First-principles data

Calculations on Ba2SiTe4 [P21/m, monoclinic] with GW (G₀W₀@r2SCAN) yield a calculated direct gap E_g^dir of 2.37 eV, a quasiparticle residue at the top of the valence band of 0.78, a Z_CBM of 0.79, a calculated E_g^SOC of 2.17 eV and a calculated min. direct gap (incl. SOC) of 2.22 eV.